* monoclinic CdZn$_4$Se$_2$Te$_3$ [Cm]: DFT-HSE06 a-axis lattice constant 22.19 angstrom, length of lattice vector b 4.283 angstrom, lattice parameter c 6.061 angstrom, ρ$_{calc}$ 5.477 g/cm3, average nearest-neighbour interatomic distance 2.563 angstrom, β (conventional cell) 105.7 °